First-principles data

Compound	System	Functional	Remark	Result
aqueous hydrolysis step [VO2Cl2]⁻ + H2O → [VO2Cl2(OH)]²⁻ + H⁺	-	r2SCAN-D4/SMD//B3LYP-D4 with 12 explicit outer waters	the same calculation in ωB97M-V/SMD missed its lab check; the method's mean absolute error on like measurements is 2.6 log units	pKa at 25 °C 5.2
acid ionization [CrCl3(H2O)3](aq) ⇌ H⁺(aq) + [CrCl3(OH)(H2O)2]⁻(aq)	-	ωB97M-V/SMD//B3LYP-D4 with 12 explicit outer waters	this method missed its lab check; the method's mean absolute error on like measurements is 1.6 log units	pKa at 25 °C 7.4; standard Gibbs energy of reaction at 25 °C 42.1 kJ/mol
ionization of the monoanion [AsO(OH)2]⁻ to the dianion [AsO2(OH)]²⁻ and H⁺ in aqueous media	-	DLPNO-CCSD(T)/CBS//B3LYP-D4 plus ωB97M-V/SMD solvation with no outer waters and a literature proton hydration energy	the same calculation in ωB97M-V/SMD missed its lab check; the method's mean absolute error on like measurements is 4.4 log units	pKa at 25 °C 23.1
acid ionization [Si(OH)4](aq) ⇌ H⁺(aq) + [SiO(OH)3]⁻(aq)	-	r2SCAN-D4/SMD//B3LYP-D4 with no outer waters and a literature proton hydration energy	the same calculation in ωB97M-V/SMD missed its lab check; the method's mean absolute error on like measurements is 4.0 log units	pKa at 25 °C 13.8
aqueous hydrolysis step [TeOF5]⁻ + H2O → [TeOF5(OH)]²⁻ + H⁺	-	r2SCAN-D4/SMD//B3LYP-D4 with 12 explicit outer waters	the same calculation in ωB97M-V/SMD missed its lab check; the method's mean absolute error on like measurements is 2.6 log units	pKa at 25 °C 6.8
acid ionization [HfCl3(OH)(H2O)2](aq) ⇌ H⁺(aq) + [HfCl3(OH)2(H2O)]⁻(aq)	-	PBE0-D3(BJ)/SMD//B3LYP-D4 with no outer waters and a literature proton hydration energy	the same calculation in ωB97M-V/SMD missed its lab check; the method's mean absolute error on like measurements is 4.1 log units	pKa at 25 °C 2.2
acid ionization [MoF(OH)3(H2O)2](aq) ⇌ H⁺(aq) + [MoF(OH)4(H2O)]⁻(aq)	-	ωB97M-V/SMD//B3LYP-D4 with 12 explicit outer waters	this method missed its lab check; the method's mean absolute error on like measurements is 1.6 log units	pKa at 25 °C 6.1; standard Gibbs energy of reaction at 25 °C 34.8 kJ/mol
reaction of [Bi(OH)3] with H2O in water to give [Bi(OH)4]⁻ and H⁺	-	r2SCAN-D4/SMD//B3LYP-D4 with no outer waters and a literature proton hydration energy	the same calculation in ωB97M-V/SMD missed its lab check; the method's mean absolute error on like measurements is 4.0 log units	pKa at 25 °C 16.4
[Ru(NH3)5(H2O)]3+ = [Ru(NH3)5(OH)]2+ + H+ (aqueous)	-	ωB97M-V/SMD//B3LYP-D4 with 12 explicit outer waters	this method missed its lab check; the method's mean absolute error on like measurements is 1.6 log units	pKa at 25 °C 1.7; standard Gibbs energy of reaction at 25 °C 9.5 kJ/mol
acid dissociation [Cu(HO2)(H2O)4]⁺ ⇌ [Cu(HO2)(OH)(H2O)3] + H⁺ in water	ligand, in any protonation state: peroxide	ωB97M-V/SMD//B3LYP-D4 with 12 explicit outer waters	this method missed its lab check; the method's mean absolute error on like measurements is 1.6 log units	pKa at 25 °C 7.1; standard Gibbs energy of reaction at 25 °C 40.4 kJ/mol
acid ionization [Si(C2H3O2)2(OH)2(H2O)](aq) ⇌ H⁺(aq) + [Si(C2H3O2)2(OH)3]⁻(aq)	ligand, in any protonation state: acetate	ωB97M-V/SMD//B3LYP-D4 with 12 explicit outer waters	this method missed its lab check; the method's mean absolute error on like measurements is 1.6 log units	pKa at 25 °C -2.8; standard Gibbs energy of reaction at 25 °C -16.1 kJ/mol
the aqueous equilibrium [Y(NH3)(H2O)7]³⁺ ⇌ [Y(NH3)(OH)(H2O)6]²⁺ + H⁺	-	PBE0-D3(BJ)/SMD//B3LYP-D4 with 12 explicit outer waters	the same calculation in ωB97M-V/SMD missed its lab check; the method's mean absolute error on like measurements is 2.2 log units	pKa at 25 °C 4.4